CsBiCuBr6 [P1] was studied in r2SCAN+U+rVV10, where its volume equals 33 Å³ per atom.
Within r2SCAN, Pt2MnSi [No. 63] is found to have a sizes of spin moments (with spin-orbit coupling, Mn) of 4.08 μB and a net spin moment (with spin-orbit coupling) of 4.20 μB per formula unit.
Within HSE06, BaP3 [No. 12] is found to have a theoretical band gap of 1.2 eV.
V4W4Mo3 [No. 139] was studied in r2SCAN, where its mean Bader charge (V) equals 0.63 e, its mean Bader charge (W) equals -0.50 e and its mean Bader charge (Mo) equals -0.17 e.